Relaxed structures from a DFT study of SiF2 adsorbed on bare cubic TaN(100), distorted

They can include metastable forms and reference structures, such as a clean host or a free molecule. Learned potentials proposed many of the starting structures, and made any amorphous part.

A slab (2 F, 48 N, 1 Si and 48 Ta atoms), relaxed in r2SCAN+rVV10 with the first 32 atoms held:
99
Lattice="12.4087 0 0 0 12.4087 0 0 0 22" pbc="T T F"
N 0 0 5
N 3.102 0 5
N 6.204 0 5
N 9.306 0 5
Ta 1.551 1.551 5
Ta 4.653 1.551 5
Ta 7.755 1.551 5
Ta 10.858 1.551 5
N 0 3.102 5
N 3.102 3.102 5
N 6.204 3.102 5
N 9.306 3.102 5
Ta 1.551 4.653 5
Ta 4.653 4.653 5
Ta 7.755 4.653 5
Ta 10.858 4.653 5
N 0 6.204 5
N 3.102 6.204 5
N 6.204 6.204 5
N 9.306 6.204 5
Ta 1.551 7.755 5
Ta 4.653 7.755 5
Ta 7.755 7.755 5
Ta 10.858 7.755 5
N 0 9.306 5
N 3.102 9.306 5
N 6.204 9.306 5
N 9.306 9.306 5
Ta 1.551 10.858 5
Ta 4.653 10.858 5
Ta 7.755 10.858 5
Ta 10.858 10.858 5
N 10.779 1.382 7.088
N 4.626 1.48 7.089
N 1.587 1.76 7.114
N 7.729 1.777 7.103
Ta 9.463 3.136 7.135
N 1.508 4.578 7.081
N 7.8 4.607 7.098
Ta 3.267 6.022 7.13
N 10.969 7.594 7.121
N 1.685 7.783 7.067
N 7.628 7.775 7.107
Ta 9.435 9.202 7.133
Ta 3.305 9.335 7.117
Ta 6.055 9.353 7.147
N 7.819 10.643 7.135
N 1.566 10.682 7.144
N 10.802 10.921 7.125
N 4.603 11.08 7.084
Ta 2.916 0.014 7.168
Ta 6.288 0.004 7.196
Ta 9.098 0.017 7.17
Ta 12.265 3.09 7.166
Ta 3.254 3.256 7.181
Ta 6.055 3.255 7.159
N 10.946 4.811 7.158
Ta 6.078 6.063 7.166
Ta 9.313 6.243 7.246
N 4.672 7.684 7.159
Ta 12.345 9.245 7.184
Ta 0.074 12.406 7.209
Ta 0.155 6.225 7.384
Ta 4.774 1.448 9.193
Ta 1.44 1.478 9.225
Ta 7.655 1.45 9.213
Ta 10.983 1.463 9.216
Ta 4.673 4.619 9.226
Ta 7.865 4.771 9.203
N 3.177 6.28 9.199
Ta 7.83 7.632 9.212
Ta 1.451 7.709 9.224
Ta 4.775 10.98 9.195
Ta 7.65 10.955 9.233
Ta 10.985 10.999 9.24
N 3.085 3.057 9.317
Ta 10.711 4.766 9.281
Ta 10.71 7.67 9.282
N 3.136 9.357 9.278
Ta 1.408 11.017 9.262
N 3.083 0.013 9.447
N 6.257 3.103 9.407
N 9.303 3.068 9.389
N 12.4 3.172 9.426
Ta 1.534 4.877 9.419
N 6.171 6.263 9.418
N 6.191 9.286 9.407
N 9.28 9.349 9.379
N 9.303 12.406 9.447
N 12.38 9.323 9.483
N 12.267 6.237 9.644
Ta 4.47 7.757 9.83
N 6.218 0.011 9.921
N 0 0.04 9.971
N 9.281 6.225 9.976
F 4.27 4.751 11.462
N 3.82 7.349 11.488
Si 2.954 5.845 11.664
F 2.644 5.575 13.208

A slab (2 F, 48 N, 1 Si and 48 Ta atoms), relaxed in r2SCAN+rVV10 with the first 32 atoms held:
99
Lattice="12.4087 0 0 0 12.4087 0 0 0 22" pbc="T T F"
N 0 0 5
N 3.102 0 5
N 6.204 0 5
N 9.306 0 5
Ta 1.551 1.551 5
Ta 4.653 1.551 5
Ta 7.755 1.551 5
Ta 10.858 1.551 5
N 0 3.102 5
N 3.102 3.102 5
N 6.204 3.102 5
N 9.306 3.102 5
Ta 1.551 4.653 5
Ta 4.653 4.653 5
Ta 7.755 4.653 5
Ta 10.858 4.653 5
N 0 6.204 5
N 3.102 6.204 5
N 6.204 6.204 5
N 9.306 6.204 5
Ta 1.551 7.755 5
Ta 4.653 7.755 5
Ta 7.755 7.755 5
Ta 10.858 7.755 5
N 0 9.306 5
N 3.102 9.306 5
N 6.204 9.306 5
N 9.306 9.306 5
Ta 1.551 10.858 5
Ta 4.653 10.858 5
Ta 7.755 10.858 5
Ta 10.858 10.858 5
Ta 2.894 0.03 7.116
Ta 9.295 0.178 7.105
N 7.55 1.546 7.123
N 1.599 1.804 7.108
N 1.682 4.63 7.078
N 7.83 4.689 7.089
N 10.662 4.714 7.121
Ta 9.289 6.399 7.14
N 1.556 7.658 7.085
N 4.739 7.721 7.089
N 7.554 7.699 7.109
N 10.996 7.682 7.113
N 1.603 10.725 7.127
N 4.462 10.912 7.132
N 7.925 10.89 7.129
N 10.82 10.935 7.126
Ta 6.176 12.273 7.108
Ta 0.154 0.023 7.187
N 4.641 1.47 7.183
N 11.027 1.537 7.152
Ta 9.313 3.014 7.2
Ta 6.072 3.224 7.164
Ta 3.319 3.262 7.163
Ta 0.002 6.041 7.154
Ta 6.054 6.012 7.156
Ta 3.274 6.067 7.178
Ta 9.32 9.174 7.169
Ta 12.383 9.33 7.249
Ta 6.177 9.372 7.197
Ta 12.388 3.236 7.258
Ta 3.135 9.212 7.254
Ta 1.392 1.451 9.194
Ta 7.912 1.676 9.219
Ta 7.863 4.518 9.184
Ta 10.76 4.522 9.246
Ta 1.324 4.689 9.195
Ta 4.701 4.714 9.207
Ta 1.465 7.885 9.229
Ta 4.702 7.882 9.225
Ta 7.64 7.874 9.218
Ta 4.735 10.685 9.244
Ta 7.627 10.704 9.228
N 3.077 -0.001 9.268
Ta 10.755 1.678 9.27
N 3.055 6.242 9.343
N 9.274 6.237 9.33
Ta 10.973 7.893 9.253
Ta 1.419 10.705 9.265
Ta 10.98 10.729 9.259
N 9.317 12.405 9.328
N 6.209 3.037 9.383
N 6.248 6.206 9.37
N 6.248 12.356 9.41
N 12.322 6.212 9.46
N 9.302 9.337 9.498
N 12.333 12.395 9.493
Ta 4.785 1.352 9.583
N 2.988 3.168 9.575
N 3.079 9.335 9.586
N 12.392 3.069 9.655
N 9.29 3.114 9.996
N 6.19 9.268 9.987
N 12.401 9.288 10.035
Si 3.429 2.987 11.273
N 4.409 1.665 11.386
F 4.246 4.391 11.543
F 2.162 3.147 12.212

A slab (2 F, 48 N, 1 Si and 48 Ta atoms), relaxed in r2SCAN+rVV10 with the first 32 atoms held:
99
Lattice="12.4087 0 0 0 12.4087 0 0 0 22" pbc="T T F"
N 0 0 5
N 3.102 0 5
N 6.204 0 5
N 9.306 0 5
Ta 1.551 1.551 5
Ta 4.653 1.551 5
Ta 7.755 1.551 5
Ta 10.858 1.551 5
N 0 3.102 5
N 3.102 3.102 5
N 6.204 3.102 5
N 9.306 3.102 5
Ta 1.551 4.653 5
Ta 4.653 4.653 5
Ta 7.755 4.653 5
Ta 10.858 4.653 5
N 0 6.204 5
N 3.102 6.204 5
N 6.204 6.204 5
N 9.306 6.204 5
Ta 1.551 7.755 5
Ta 4.653 7.755 5
Ta 7.755 7.755 5
Ta 10.858 7.755 5
N 0 9.306 5
N 3.102 9.306 5
N 6.204 9.306 5
N 9.306 9.306 5
Ta 1.551 10.858 5
Ta 4.653 10.858 5
Ta 7.755 10.858 5
Ta 10.858 10.858 5
N 1.43 4.741 6.991
Ta 3.053 0.176 7.136
Ta 9.298 0.22 7.143
N 4.773 1.483 7.098
N 1.454 1.606 7.111
N 7.529 1.56 7.11
N 10.785 4.583 7.106
N 7.845 4.694 7.084
Ta 12.251 6.196 7.128
Ta 9.402 6.304 7.128
N 1.533 7.702 7.081
N 7.635 7.712 7.103
N 4.739 7.785 7.093
N 10.995 7.933 7.12
N 1.786 10.873 7.121
N 4.482 10.881 7.092
N 7.934 10.916 7.104
N 10.736 10.925 7.121
Ta 6.211 12.206 7.137
N 11.054 1.518 7.167
Ta 9.312 2.995 7.191
Ta 3.148 3.119 7.23
Ta 6.084 3.202 7.176
Ta 6.067 6.045 7.161
Ta 9.312 9.275 7.243
Ta 6.215 9.444 7.179
Ta 0.053 9.505 7.169
Ta 0.066 12.251 7.151
Ta 3.196 6.149 7.283
Ta 0.039 3.149 7.365
Ta 3.122 9.191 7.352
N 3.214 4.63 8.67
Ta 7.89 1.644 9.222
Ta 7.943 4.515 9.201
Ta 1.267 4.76 9.168
Ta 7.905 7.883 9.211
Ta 10.752 7.85 9.24
Ta 1.611 10.727 9.223
Ta 4.691 10.729 9.2
Ta 7.872 10.729 9.227
Ta 10.761 10.738 9.238
Ta 4.594 1.644 9.303
Ta 10.778 1.665 9.284
Ta 10.737 4.503 9.268
N 6.462 6.244 9.274
Ta 4.668 7.742 9.345
Ta 1.539 7.891 9.288
N 3.146 12.294 9.295
N 0.044 12.38 9.319
N 6.209 12.383 9.318
N 9.319 0.002 9.418
Ta 1.665 1.648 9.364
N 9.321 6.192 9.424
N 12.233 6.271 9.369
N 6.238 3.064 9.523
Ta 4.958 4.801 9.515
N 6.247 9.252 9.519
N 12.354 9.324 9.545
N 12.4 3.001 9.675
N 3.165 9.312 9.696
N 9.328 9.324 9.946
N 9.308 3.05 10.012
N 3.167 2.347 10.376
N 4.239 6.307 10.745
Si 2.617 6.564 11.238
F 1.843 5.016 11.272
F 2.577 6.857 12.809

A slab (48 N and 48 Ta atoms), relaxed in r2SCAN+rVV10 with the first 32 atoms held:
96
Lattice="12.4087 0 0 0 12.4087 0 0 0 22" pbc="T T F"
N 0 0 5
N 3.102 0 5
N 6.204 0 5
N 9.306 0 5
Ta 1.551 1.551 5
Ta 4.653 1.551 5
Ta 7.755 1.551 5
Ta 10.858 1.551 5
N 0 3.102 5
N 3.102 3.102 5
N 6.204 3.102 5
N 9.306 3.102 5
Ta 1.551 4.653 5
Ta 4.653 4.653 5
Ta 7.755 4.653 5
Ta 10.858 4.653 5
N 0 6.204 5
N 3.102 6.204 5
N 6.204 6.204 5
N 9.306 6.204 5
Ta 1.551 7.755 5
Ta 4.653 7.755 5
Ta 7.755 7.755 5
Ta 10.858 7.755 5
N 0 9.306 5
N 3.102 9.306 5
N 6.204 9.306 5
N 9.306 9.306 5
Ta 1.551 10.858 5
Ta 4.653 10.858 5
Ta 7.755 10.858 5
Ta 10.858 10.858 5
N 10.784 1.392 7.089
N 4.624 1.48 7.087
N 1.589 1.77 7.114
N 7.732 1.776 7.106
Ta 9.457 3.139 7.136
N 1.506 4.56 7.09
N 7.792 4.61 7.106
N 10.927 4.819 7.134
N 4.664 7.68 7.124
N 1.701 7.792 7.086
N 7.613 7.769 7.103
Ta 9.403 9.19 7.127
Ta 3.307 9.331 7.131
Ta 6.041 9.354 7.141
N 1.571 10.688 7.134
N 7.811 10.652 7.136
N 10.802 10.905 7.114
N 4.599 11.084 7.088
Ta 2.918 0.025 7.172
Ta 6.291 0 7.206
Ta 9.107 0.018 7.163
Ta 12.259 3.091 7.154
Ta 3.269 3.249 7.173
Ta 6.052 3.25 7.163
Ta 3.239 6.052 7.174
Ta 6.055 6.054 7.168
Ta 9.302 6.247 7.247
N 10.94 7.612 7.151
Ta 12.354 9.236 7.166
Ta 0.079 12.406 7.199
Ta 0.121 6.24 7.324
Ta 4.777 1.441 9.194
Ta 7.658 1.447 9.214
Ta 10.99 1.437 9.223
Ta 1.436 1.457 9.227
Ta 4.649 4.66 9.223
Ta 1.463 4.761 9.207
Ta 7.889 4.768 9.209
Ta 7.865 7.623 9.212
Ta 1.468 7.68 9.206
Ta 1.432 10.989 9.248
Ta 4.763 10.973 9.203
Ta 7.649 10.965 9.234
Ta 11.003 10.984 9.228
N 3.085 3.061 9.327
Ta 10.78 4.749 9.264
Ta 10.767 7.642 9.297
N 6.239 9.306 9.346
N 3.097 9.365 9.27
N 6.246 3.111 9.398
N 9.32 3.068 9.386
N 3.101 6.232 9.42
N 6.215 6.221 9.399
N 9.32 9.324 9.36
N 9.312 12.398 9.445
N 3.084 0.009 9.454
N 12.394 3.136 9.451
N 12.391 9.299 9.456
N 12.355 6.212 9.719
N 6.22 0.009 9.923
Ta 4.626 7.824 9.933
N 0.013 0.018 9.979
N 9.317 6.203 9.964
N 4.593 7.907 11.645

A slab (2 F, 48 N, 1 Si and 48 Ta atoms), relaxed in r2SCAN+rVV10 with the first 32 atoms held:
99
Lattice="12.4087 0 0 0 12.4087 0 0 0 22" pbc="T T F"
N 0 0 5
N 3.102 0 5
N 6.204 0 5
N 9.306 0 5
Ta 1.551 1.551 5
Ta 4.653 1.551 5
Ta 7.755 1.551 5
Ta 10.858 1.551 5
N 0 3.102 5
N 3.102 3.102 5
N 6.204 3.102 5
N 9.306 3.102 5
Ta 1.551 4.653 5
Ta 4.653 4.653 5
Ta 7.755 4.653 5
Ta 10.858 4.653 5
N 0 6.204 5
N 3.102 6.204 5
N 6.204 6.204 5
N 9.306 6.204 5
Ta 1.551 7.755 5
Ta 4.653 7.755 5
Ta 7.755 7.755 5
Ta 10.858 7.755 5
N 0 9.306 5
N 3.102 9.306 5
N 6.204 9.306 5
N 9.306 9.306 5
Ta 1.551 10.858 5
Ta 4.653 10.858 5
Ta 7.755 10.858 5
Ta 10.858 10.858 5
N 7.556 7.765 7.05
N 7.892 10.657 7.035
Ta 6.363 0.055 7.116
Ta 9.169 0.082 7.138
N 1.957 1.351 7.133
N 4.711 1.575 7.066
N 10.742 1.606 7.09
N 7.777 1.804 7.138
Ta 3.209 3.229 7.137
N 11.165 4.357 7.116
N 1.466 4.711 7.085
N 7.674 4.711 7.082
Ta 9.274 6.213 7.07
Ta 12.225 6.167 7.136
N 1.561 7.627 7.053
N 4.679 7.771 7.115
N 11.188 8.001 7.122
Ta 9.345 9.064 7.146
Ta 0.247 9.446 7.128
N 10.841 10.837 7.064
Ta 0.131 0.081 7.153
Ta 0.187 2.903 7.156
Ta 6.019 3.301 7.178
Ta 9.316 3.328 7.169
Ta 3.243 6.079 7.161
Ta 6.008 6.079 7.15
Ta 3.09 9.292 7.151
Ta 5.987 9.549 7.225
N 1.792 11.095 7.2
Ta 3.557 12.174 7.354
N 4.278 10.204 8.467
Ta 8.075 10.768 9.073
Ta 10.963 10.911 9.115
Ta 10.919 1.521 9.161
Ta 1.499 1.635 9.182
Ta 1.576 4.662 9.153
Ta 4.639 4.725 9.207
Ta 7.955 4.75 9.202
Ta 10.789 4.762 9.189
Ta 7.988 7.648 9.18
Ta 10.811 7.581 9.203
Ta 7.514 1.351 9.347
Ta 4.598 1.623 9.259
N 6.297 3.204 9.336
N 0.098 6.242 9.345
Ta 1.62 8.009 9.295
N 12.321 9.3 9.317
Ta 1.573 11.01 9.328
N 9.331 3.066 9.364
N 3.065 6.267 9.372
N 6.227 6.252 9.355
N 6.502 9.219 9.352
N 3.035 0.108 9.482
N 9.332 0.051 9.466
N 3.082 3.126 9.512
N 12.37 3.189 9.48
Ta 4.803 7.833 9.517
N 9.515 9.24 9.476
N 0.053 0.034 9.604
Ta 5.499 11.244 9.664
N 9.363 6.183 9.99
N 5.925 0.697 10.43
N 2.195 9.498 10.595
N 4.511 8.114 11.308
F 4.41 10.748 11.588
Si 3.478 9.351 11.687
F 2.995 9.457 13.188

A slab (2 F, 48 N, 1 Si and 48 Ta atoms), relaxed in r2SCAN+rVV10 with the first 32 atoms held:
99
Lattice="12.4087 0 0 0 12.4087 0 0 0 22" pbc="T T F"
N 0 0 5
N 3.102 0 5
N 6.204 0 5
N 9.306 0 5
Ta 1.551 1.551 5
Ta 4.653 1.551 5
Ta 7.755 1.551 5
Ta 10.858 1.551 5
N 0 3.102 5
N 3.102 3.102 5
N 6.204 3.102 5
N 9.306 3.102 5
Ta 1.551 4.653 5
Ta 4.653 4.653 5
Ta 7.755 4.653 5
Ta 10.858 4.653 5
N 0 6.204 5
N 3.102 6.204 5
N 6.204 6.204 5
N 9.306 6.204 5
Ta 1.551 7.755 5
Ta 4.653 7.755 5
Ta 7.755 7.755 5
Ta 10.858 7.755 5
N 0 9.306 5
N 3.102 9.306 5
N 6.204 9.306 5
N 9.306 9.306 5
Ta 1.551 10.858 5
Ta 4.653 10.858 5
Ta 7.755 10.858 5
Ta 10.858 10.858 5
N 4.64 11.087 7.02
N 10.79 1.375 7.092
N 4.664 1.466 7.099
N 1.598 1.745 7.122
N 7.722 1.762 7.102
Ta 9.462 3.126 7.135
Ta 12.261 3.073 7.149
N 1.505 4.54 7.075
N 7.796 4.599 7.098
N 10.948 4.799 7.138
N 10.977 7.598 7.143
N 7.627 7.744 7.081
N 1.691 7.789 7.088
Ta 9.417 9.169 7.118
Ta 3.317 9.332 7.123
Ta 6.027 9.345 7.116
N 7.82 10.637 7.149
N 1.592 10.683 7.145
N 10.796 10.896 7.123
Ta 2.952 0.002 7.173
Ta 3.269 3.239 7.159
Ta 6.052 3.248 7.162
Ta 6.059 6.044 7.169
Ta 3.221 6.052 7.185
Ta 9.324 6.233 7.231
N 4.662 7.661 7.17
Ta 12.363 9.244 7.164
Ta 0.086 12.393 7.203
Ta 9.112 12.405 7.192
Ta 0.143 6.222 7.341
Ta 6.332 12.378 7.276
Ta 1.425 1.438 9.235
Ta 10.98 1.417 9.22
Ta 4.704 1.519 9.173
Ta 7.739 1.467 9.203
Ta 4.656 4.661 9.226
Ta 1.53 4.755 9.212
Ta 7.902 4.759 9.199
Ta 7.92 7.598 9.193
Ta 1.505 7.671 9.215
N 6.248 9.205 9.2
Ta 10.996 10.969 9.236
Ta 10.782 4.737 9.267
Ta 10.81 7.625 9.289
N 3.127 9.299 9.282
Ta 4.704 10.926 9.3
Ta 7.635 10.906 9.291
Ta 1.4 10.99 9.261
N 3.089 3.048 9.355
N 6.249 3.109 9.395
N 9.329 3.055 9.402
N 12.406 3.118 9.427
N 6.219 6.228 9.406
N 9.329 9.294 9.351
N 3.074 0.003 9.46
N 3.153 6.258 9.517
N 12.406 9.282 9.463
N 9.306 12.367 9.493
N 6.189 0.081 9.654
N 12.389 6.178 9.708
Ta 4.707 7.827 9.827
N 0.005 0.012 10.007
N 9.343 6.191 9.978
F 7.113 10.273 11.471
N 5.016 8.312 11.551
Si 5.395 9.992 11.648
F 5.266 10.512 13.152

A slab (48 N and 48 Ta atoms), relaxed in r2SCAN+rVV10 with the first 32 atoms held:
96
Lattice="12.4087 0 0 0 12.4087 0 0 0 22" pbc="T T F"
N 0 0 5
N 3.102 0 5
N 6.204 0 5
N 9.306 0 5
Ta 1.551 1.551 5
Ta 4.653 1.551 5
Ta 7.755 1.551 5
Ta 10.858 1.551 5
N 0 3.102 5
N 3.102 3.102 5
N 6.204 3.102 5
N 9.306 3.102 5
Ta 1.551 4.653 5
Ta 4.653 4.653 5
Ta 7.755 4.653 5
Ta 10.858 4.653 5
N 0 6.204 5
N 3.102 6.204 5
N 6.204 6.204 5
N 9.306 6.204 5
Ta 1.551 7.755 5
Ta 4.653 7.755 5
Ta 7.755 7.755 5
Ta 10.858 7.755 5
N 0 9.306 5
N 3.102 9.306 5
N 6.204 9.306 5
N 9.306 9.306 5
Ta 1.551 10.858 5
Ta 4.653 10.858 5
Ta 7.755 10.858 5
Ta 10.858 10.858 5
Ta 6.36 0.027 7.131
N 4.737 1.594 7.072
N 10.727 1.6 7.083
N 7.791 1.776 7.104
Ta 3.236 3.252 7.144
N 11.186 4.337 7.12
N 1.467 4.687 7.078
N 7.677 4.723 7.085
Ta 9.262 6.224 7.079
Ta 12.212 6.159 7.131
N 1.563 7.589 7.052
N 4.654 7.778 7.095
N 7.548 7.779 7.058
Ta 3.098 9.286 7.062
Ta 0.292 9.436 7.109
N 7.869 10.627 7.05
N 10.898 10.849 7.077
Ta 9.18 0.038 7.158
Ta 0.155 0.108 7.151
N 1.967 1.387 7.168
Ta 0.188 2.88 7.159
Ta 6.038 3.313 7.17
Ta 9.323 3.333 7.165
Ta 3.243 6.081 7.162
Ta 5.992 6.106 7.166
N 11.207 8.01 7.154
Ta 9.349 9.062 7.166
N 1.75 11.104 7.231
Ta 5.937 9.525 7.262
Ta 3.536 12.22 7.297
N 4.104 10.418 8.393
Ta 10.892 1.542 9.142
Ta 8.113 10.759 9.095
Ta 10.997 10.977 9.122
Ta 1.527 1.58 9.203
Ta 1.584 4.579 9.158
Ta 4.67 4.726 9.227
Ta 10.796 4.722 9.184
Ta 7.938 4.761 9.199
Ta 10.776 7.538 9.217
Ta 7.916 7.67 9.194
Ta 1.683 7.801 9.222
Ta 7.56 1.347 9.347
Ta 4.648 1.665 9.255
N 6.326 3.202 9.33
N 6.252 6.25 9.323
N 0.195 9.447 9.305
N 9.306 3.05 9.373
N 0.076 6.213 9.35
N 3.125 6.237 9.409
N 6.393 9.285 9.399
Ta 2.093 10.64 9.356
N 0.125 0.009 9.452
N 9.353 0.035 9.501
N 3.113 0.127 9.533
N 3.107 3.107 9.525
N 12.379 3.14 9.494
N 9.586 9.238 9.483
Ta 5.468 11.305 9.587
N 9.358 6.185 9.962
Ta 4.726 7.835 10.098
N 2.81 9.014 10.282
N 5.957 0.696 10.434
N 5.047 7.551 11.749

A slab (2 F, 48 N, 1 Si and 48 Ta atoms), relaxed in rev-vdW-DF2 with the first 32 atoms held:
99
Lattice="12.4534 0 0 0 12.4534 0 0 0 22.0792" pbc="T T F"
N 0 0 5.018
N 3.113 0 5.018
N 6.226 0 5.018
N 9.339 0 5.018
Ta 1.557 1.557 5.018
Ta 4.67 1.557 5.018
Ta 7.783 1.557 5.018
Ta 10.897 1.557 5.018
N 0 3.113 5.018
N 3.113 3.113 5.018
N 6.226 3.113 5.018
N 9.339 3.113 5.018
Ta 1.557 4.67 5.018
Ta 4.67 4.67 5.018
Ta 7.783 4.67 5.018
Ta 10.897 4.67 5.018
N 0 6.226 5.018
N 3.113 6.226 5.018
N 6.226 6.226 5.018
N 9.339 6.226 5.018
Ta 1.557 7.783 5.018
Ta 4.67 7.783 5.018
Ta 7.783 7.783 5.018
Ta 10.897 7.783 5.018
N 0 9.339 5.018
N 3.113 9.339 5.018
N 6.226 9.339 5.018
N 9.339 9.339 5.018
Ta 1.557 10.897 5.018
Ta 4.67 10.897 5.018
Ta 7.783 10.897 5.018
Ta 10.897 10.897 5.018
Ta 6.339 0.058 7.149
N 1.856 1.421 7.133
N 4.677 1.577 7.099
N 10.767 1.612 7.146
N 11.064 4.545 7.139
N 1.483 4.691 7.125
N 7.737 4.732 7.12
N 1.595 7.622 7.108
N 7.609 7.815 7.101
N 7.849 10.755 7.065
N 10.909 10.889 7.114
Ta 0.057 0.132 7.188
Ta 9.214 0.089 7.189
N 7.765 1.779 7.189
Ta 0.078 2.967 7.201
Ta 3.209 3.251 7.165
Ta 6.06 3.301 7.204
Ta 9.33 3.256 7.222
Ta 3.256 6.092 7.19
Ta 6.059 6.111 7.178
Ta 9.379 6.247 7.155
Ta 12.364 6.231 7.199
N 4.68 7.8 7.155
N 11.077 7.921 7.181
Ta 9.358 9.197 7.189
Ta 3.061 9.304 7.173
Ta 0.195 9.379 7.173
Ta 5.987 9.585 7.247
N 1.665 11.112 7.181
Ta 3.483 12.213 7.349
N 4.226 10.307 8.444
Ta 8.077 10.788 9.126
Ta 1.443 1.653 9.22
Ta 1.535 4.718 9.215
Ta 7.978 7.69 9.239
Ta 10.94 10.927 9.187
Ta 10.881 1.55 9.25
Ta 4.571 1.625 9.278
Ta 4.638 4.731 9.251
Ta 7.948 4.763 9.259
Ta 10.816 4.764 9.273
Ta 10.813 7.606 9.31
Ta 1.511 11.038 9.342
Ta 7.501 1.362 9.403
N 6.28 3.202 9.381
N 3.069 6.285 9.408
N 6.246 6.261 9.404
Ta 1.571 8.014 9.351
N 6.464 9.28 9.385
N 12.321 9.331 9.36
N 9.316 0.047 9.524
N 2.997 0.119 9.478
N 3.054 3.15 9.501
N 9.313 3.081 9.454
N 12.381 3.205 9.538
N 0.058 6.276 9.473
Ta 4.799 7.807 9.55
N 12.441 0.044 9.594
N 9.505 9.26 9.583
Ta 5.446 11.275 9.681
N 9.351 6.196 10.031
N 5.9 0.681 10.456
N 2.155 9.537 10.623
N 4.48 8.135 11.341
F 4.373 10.791 11.639
Si 3.438 9.374 11.729
F 2.941 9.468 13.242

A slab (2 F, 48 N, 1 Si and 48 Ta atoms), relaxed in vdW-DF2 with the first 32 atoms held:
99
Lattice="12.7711 0 0 0 12.7711 0 0 0 22.6424" pbc="T T F"
N 0 0 5.146
N 3.193 0 5.146
N 6.385 0 5.146
N 9.578 0 5.146
Ta 1.596 1.596 5.146
Ta 4.789 1.596 5.146
Ta 7.981 1.596 5.146
Ta 11.175 1.596 5.146
N 0 3.193 5.146
N 3.193 3.193 5.146
N 6.385 3.193 5.146
N 9.578 3.193 5.146
Ta 1.596 4.789 5.146
Ta 4.789 4.789 5.146
Ta 7.981 4.789 5.146
Ta 11.175 4.789 5.146
N 0 6.385 5.146
N 3.193 6.385 5.146
N 6.385 6.385 5.146
N 9.578 6.385 5.146
Ta 1.596 7.981 5.146
Ta 4.789 7.981 5.146
Ta 7.981 7.981 5.146
Ta 11.175 7.981 5.146
N 0 9.578 5.146
N 3.193 9.578 5.146
N 6.385 9.578 5.146
N 9.578 9.578 5.146
Ta 1.596 11.175 5.146
Ta 4.789 11.175 5.146
Ta 7.981 11.175 5.146
Ta 11.175 11.175 5.146
N 1.653 7.88 7.169
N 7.812 7.983 7.243
N 11.176 11.128 7.25
Ta 6.546 0.06 7.349
Ta 9.439 0.066 7.337
N 4.887 1.596 7.276
N 11.075 1.649 7.259
N 8.062 1.851 7.281
Ta 3.298 3.263 7.341
N 11.586 4.439 7.336
N 7.907 4.798 7.29
N 1.53 4.869 7.293
Ta 9.54 6.366 7.269
Ta 12.562 6.36 7.337
N 4.826 8.004 7.304
Ta 9.699 9.263 7.327
N 8.199 10.897 7.26
Ta 0.277 2.96 7.387
Ta 6.189 3.39 7.385
Ta 9.654 3.44 7.358
Ta 3.376 6.235 7.359
Ta 6.197 6.237 7.354
N 11.638 8.288 7.35
Ta 3.2 9.615 7.436
Ta 0.346 9.785 7.355
Ta 6.187 9.844 7.445
Ta 0.368 12.727 7.401
N 2.088 1.281 7.679
Ta 3.652 12.507 7.736
N 1.865 11.301 8.142
N 4.467 10.581 8.716
Ta 8.377 11.073 9.335
Ta 11.305 11.267 9.35
Ta 11.289 1.561 9.398
Ta 1.742 4.848 9.439
Ta 8.239 7.836 9.446
Ta 4.817 4.796 9.477
Ta 8.252 4.886 9.488
Ta 11.167 4.888 9.452
N 0.172 6.488 9.547
Ta 11.127 7.78 9.474
Ta 4.747 1.656 9.632
Ta 1.573 1.823 9.642
N 6.53 3.242 9.57
N 9.683 3.177 9.582
N 6.461 6.371 9.635
N 3.212 6.464 9.612
N 6.698 9.418 9.571
N 12.741 9.636 9.602
N 9.62 0.076 9.699
Ta 7.728 1.355 9.653
Ta 1.586 8.344 9.724
N 9.805 9.476 9.684
N 0.003 3.353 9.764
Ta 4.999 7.915 9.83
N 3.227 3.246 9.878
N 0.077 0.103 10.025
Ta 5.761 11.554 9.98
N 3.152 0.198 10.082
Ta 1.709 11.582 10.131
N 9.7 6.348 10.257
N 6.157 0.676 10.757
N 2.268 9.777 11.105
N 4.629 8.283 11.615
F 4.617 10.934 11.973
Si 3.638 9.533 12.114
F 3.262 9.594 13.676
